{"compound": "mercury zinc sulfide (HgZn2S3)", "space_group": "R3", "system": "neutral mercury monovacancy (V_Hg) (site 2 of 2), supercell size: 24 atoms, reference: pure elements", "method": "mBEEF", "remark": "doubtful: it includes the strain energy of another functional's geometry", "energy of formation [eV]": 2.79}